DFT results

Formula & Symmetry & Theory & Result \\
\hline
C23H28NO3P & No. 1 & r2SCAN+rVV10 & electron mass 2° off the a-axis 3.5 m0; electron effective mass at 10° from [011] 34 m0 \\
InCrBr3 & No. 14 & HSE & largest magnitude of the magnetisation integrated over one Cr-centred atomic sphere 3.55 Bohr magnetons \\